An In atom (neighbours O at 2.09, 2.13, 2.16 and 2.45 Å; H at 1.74 Å; nearest metal Zn at 3.29 Å; 1.74 Å from the defect) at interstitial H (charge -1; as H on metal; nearest metals In at 1.7 Å, Zn at 2.7 Å, Zn at 2.9 Å, Ga at 3.3 Å and Ga at 3.8 Å) in amorphous In-Ga-Zn-O (In:Ga:Zn = 2:3:1) was studied in r2SCAN ΔSCF (remark: not checked against measurements; a learned potential made the glass; usually not the lowest form at this charge; includes a lasting rearrangement of the glass; without the cell's charged background, about 0.2 eV higher per unit of positive charge), where its In 3d BE shift vs. mean In BE of the defect-free film equals -0.12 eV. Within r²SCAN, a Si dangling bond (backed by two Si and one O) with added S near the interface of HfO2 on Si(001) (0.5 Å into the Si from interface 1, the upper (001) face of Si against HfO2) (remark: one site in one model; the site was built around H, so may be tight; a lower structure may be missing; the passivant also bonds to other atoms; not checked against measurements) is found to have a passivation reaction energy (negative if exothermic) exchanging atoms with orthorhombic S8 (Fermi level at mid-gap of Si) of -1.56 eV and a ΔE_r of passivation by H2S releasing H2 (ΔE_r < 0 exothermic), E_F = midgap of Si of -1.28 eV. Within DD-PBE0 on HSE06 geometries, the Ti-Sn pair (Ti_{Hf}–Sn_{Hf}) in monoclinic hafnium oxide (space group P21/c) (charge +1, spin 1/2, about C1 symmetry, nucleus: O with 1 Ti at 1.89 Å and 2 Hf at 2.16 to 2.21 Å, 2.58 Å from the atom with the most spin) is found to have an isotropic part of the ¹⁷O hyperfine tensor of -15.8 MHz, a ¹⁷O dipolar hyperfine coupling T (A∥ = a_iso + 2T) of -16.1 MHz, a quadrupolar coupling constant χ of oxygen-17 of -2.14 MHz and a local spin population from Voronoi analysis of 0.097 electrons. An O atom (bonded to 3 In at 2.04 to 2.12 Å) in a-InZnO (In:Zn = 5:1) (defect-free, quenched sample 5) was studied in LAK on r2SCAN geometries (remark: such values missed their lab check; a learned potential made the glass; the sign means little, as η is near 1), where its ¹⁷O quadrupole coupling C_Q (eQV_zz/h) equals -4.36 MHz. a •N≡Ga3 dangling bond with an added F, near the interface of Al2SiO5 on GaN(0001) (1.2 Å into the GaN from interface 2, the N face, (000-1), of GaN against Al2SiO5) was studied in HSE (remark: one site in one model; this method missed its lab check), where its A_iso(14N) of the atom with the highest spin population, q = +1 equals 36.6 MHz. [Co(C7H6N2)(OH)(H2O)3]+ (solvent: water) (trigonal bipyramidal, quartet, ligand bound by 1 ring N, protonated at ring N; ligand, in any protonation state: benzimidazole) was studied in B3LYP-D4/C-PCM with no outer waters, where its largest harmonic vibrational wave number ν̃ equals 3835 cm⁻¹. Interstitial Pd in TaN (space group P-6m2) was studied in RPBE on r2SCAN geometries (remark: not checked against measurements; it pushes an atom of N off its site), where its solution energy of Pd relative to bulk Pd equals 11.34 eV. B in an interstitial position in low quartz (silica) (net spin 1 μB at charge 0 and 0 μB at charge -1, in a metastable form at charge 0) was studied in HISS (remark: one charge is never the lowest (negative U)), where its mass-weighted atomic displacement between the relaxed 0 and -1 charge states equals 7.27 amu^½ Å and its largest single-atom relaxation between charge states 0 and -1 equals 1.33 Å. Within HSE, near-interfacial O_i defect in an a-HfO2/a-Al2O3 stack (4.4 Å into the amorphous HfO2 from interface 2, bonded to 1 Hf + 2 O at charge +2, bonded to 3 Hf at charge -2) (remark: one site in one model; not converged with the cell's size; this method missed its lab check) is found to have an E_t − E_v (0/-2), a-HfO2 of 1.27 eV, a conduction band minimum of amorphous HfO2 minus the (0/-2) charge transition level of 4.29 eV, an E_t − E_v (0/-2), a-Al2O3 of 1.01 eV and a conduction band minimum of amorphous Al2O3 minus the (0/-2) charge transition level of 4.43 eV. Within HISS, C on O's site with added H near the interface of amorphous SiO2 on β-Ga2O3(-201) (3.2 Å into the β-Ga2O3 from interface 1) (remark: one site in one model; the passivant doesn't stay bonded at the defect; its depth differs with its charge; not checked against measurements) is found to have an energy gain on capture of a free H atom (positive if bound) without change of the charge state -1 of 4.08 eV and a binding energy (positive if bound) relative to a free H atom (Fermi level at the CBM of β-Ga2O3) of 1.60 eV. Within r2SCAN+rVV10, polar orthorhombic (Pca21) Hf0.5Zr0.5O2 with Na on 6.25% of the cation sites and compensating vacancies on 4.69% of the O sites (stress-free, one quasi-random Hf15Zr15Na2O61 cell, single domain, axis 1 the long one and 3 along the polarization as counted from fluorite) (remark: not checked against measurements) is found to have a C44 of 65 GPa, a C55 of 65 GPa and a C66 of 85 GPa. (001)-oriented polar orthorhombic Hf0.5Zr0.5O2 (space group Pca2_1) between short-circuited nitrogen-terminated TiN(111) electrodes (8 cation planes thick, ordered alloy, rock-salt TiN strained to fit the film, abrupt single-domain model, polarization counted from cubic fluorite, with 1/2 O added and 1/2 H added for each outermost cation at its top interface, polarized away from the top interface) was studied in RPBE on r2SCAN+rVV10 geometries (remark: not checked against measurements; an electrode reconstructed), where its E_⊥ in the film (normal to the film plane, negative if opposing P) equals 6.0 MV/cm. Within GGA-PBEsol, the band of the antisymmetric C-H stretch of CH3 bonded to N (3 modes per cell) at the reacting site after the step SiMe3(NMe2) → SiMe3* + NMe2* on Mo(110) with O occupying threefold hollows at half-monolayer coverage, (2×1) (1.1 nm² cell) (remark: not checked against measurements; the product may have lower forms) is found to have an out-of-plane IR intensity per cell of 6.9 km/mol. Within optB88-vdW on rev-vdW-DF2 geometries, an ordered monolayer of the sulfonic acid C12H26O3S (R-SO3H → RSO3* + ½ H2, R = dodecyl) on bare RuAl(110) surface (3.99 molecules per nm², 1 per cell) (remark: this kind of calculation missed its lab check; r2SCAN+rVV10's magnetism here may be an artefact; such changes were mostly too negative; noisy by about 0.05 eV) is found to have a work function shift ΔΦ on coating of -2.47 eV. Within HSE, Br replacing O in cubic lanthanum oxide (with the pure elements as reservoirs) (remark: not checked against measurements) is found to have a formation energy for E_F in the middle of the band gap of 2.74 eV, a ground-state defect charge for E_F − E_V = E_g/2 of 1 e and an E_f(q = +1, E_F = E_VBM) of 0.27 eV. oxalic-acid-induced rupture of the Hf-O linkage in the Hf(OH)3-OHf(OH)3 cluster (a model of HfO2) in aqueous solution (3 further explicit waters, etchant at 1 mol/L, a path on which the metal first binds the new group) was studied in PBE0-D3(BJ)/SMD//B3LYP-D4 (remark: this method missed its lab check; includes the metal's uptake of water; the metal may hold too few waters; forms with a further bridge, which can be much lower, were left out), where its Gibbs free energy of the first intermediate (bond intact, new non-water ligand on the metal) relative to the separated reactants at 25 °C equals -129.1 kJ/mol, its Gibbs energy of the Hf–O bond-forming transition state (TS2) at 25 °C measured from the reactants at infinite separation equals -100.0 kJ/mol, its G(INT2) − G(separated reactants) at 25 °C (bond intact, new non-aqua ligand on the metal) equals -156.8 kJ/mol, its ΔG‡ for Hf-O bond cleavage via TS3 measured from the separated reactants at 25 °C equals -103.1 kJ/mol and its relative Gibbs energy of the post-reaction complex (25 °C, separated reactants as zero) equals -141.0 kJ/mol. W-site Sn in amorphous Ta40W35Si25 (mean over sites) was studied in r²SCAN (remark: not checked against measurements; a learned potential made the glass; only 2 sites gave a value), where its substitution energy relative to bulk Sn and bulk W equals 1.23 eV. Within r2SCAN+rVV10, a short-circuited Mo(110)/Hf0.5Zr0.5O2(001)/Mo(110) capacitor with a polar Pca2_1 film (8 cation planes thick, ordered alloy, bcc Mo strained to fit the film, single domain, polarization counted from cubic fluorite, with Ge in place of all the outermost cations at its top interface, polarized away from the top interface) (remark: not checked against measurements; an interface reacted; the film became distorted at an interface) is found to have a polarisation perpendicular to the film for its central atomic structure at E = 0, relative to Fm-3m fluorite of 41.0 μC/cm², an electric flux density at the center of the film of 37.7 μC/cm² and an out-of-plane strain at the film centre with respect to bulk constrained to the same in-plane lattice of 0.3 %. Within rev-vdW-DF2, H2O2* dissociation to 2 OH* on Ir(111) pre-covered with 7.8 Cl atoms/nm² (1.03 nm² cell) (remark: not checked against measurements; the layer rearranges into a higher form than its reference, and a lower one may exist; the search may have missed a lower arrangement of the layer) is found to have a reaction energy with each species adsorbed separately of -1.87 eV. atomic fluorine occupying a subsurface interstice of nickel/silicon-terminated NiSi(010) (axes b < a < c, 1.7 F atoms/nm², most stable site 2.15 to 4.3 Å deep) was studied in rev-vdW-DF2, where its F height above the topmost atoms of the clean surface equals -2.35 Å, its nearest-neighbor F–Si distance equals 1.67 Å and its Bader charge of the fluorine atom equals -0.92 e. Within ωB97M-V//ωB97X-D3(BJ), the reaction of WBr5 with CH3CH2OH to form W(CH3CH2O)Br4 and HBr in the gas phase (remark: this method missed its lab check on activation energies; strong spin-orbit coupling is left out) is found to have an activation enthalpy ΔH‡ at 298 K for the doublet pathway from isolated reactants of -12.0 kJ/mol. One impact of a neutral 25 eV He atom on Si(100)-(2×1), with one Cl on each dimer atom (incident along the normal, aimed at a point 0.1 Å from the highest Si atom, on a line that passes 0.75 Å from Cl 1.9 Å above the top and 0.10 Å from Si at the top, slab at 0 K, depths below the host's highest atom, negative above it) was studied in r2SCAN molecular dynamics (remark: one trajectory, not a mean), where its potential energy change at 0.4 fs equals 0.02 eV, its potential energy change at 2.2 fs equals 0.27 eV, its potential energy change at 4.2 fs equals 2.33 eV, its potential energy change at 6.3 fs equals 10.63 eV, its potential energy change at 9 fs equals 9.07 eV and its potential energy change at 11.2 fs equals 2.38 eV. tetragonal (P42/nmc) HfO2:Al,H with Al at a cation-site fraction of 3.12% and H at an anion-site fraction of 1.56% (stress-free, one quasi-random Hf31AlO63H cell) was studied in LDA (remark: the same calculation in r2SCAN+rVV10 missed its lab check; the tetragonal cell is distorted, and is tetragonal only on average), where its average low-frequency dielectric constant at constant strain equals 28.3, its minimum principal value of the static relative permittivity tensor at fixed strain equals 18.8, its intermediate principal component of the static permittivity tensor (clamped) equals 30.3 and its largest principal static ε_r at constant strain equals 35.8. Within HSE, the vacancy-Ga pair (V_{O}–Ga_{Ti}) in rutile (titanium dioxide) (charge 0, spin 1/2, about C1 symmetry, nucleus: Ti with 6 O at 1.84 to 2.06 Å, 2.82 Å from the atom with the most spin) (remark: hardly checked against measurements for such a metal; the defect's images may have set the spin's place; much of the isotropic part may be the PAW potential's error; the orbital term is left out, and may be large) is found to have a ⁴⁷Ti Fermi contact term a_iso of 2.87 MHz.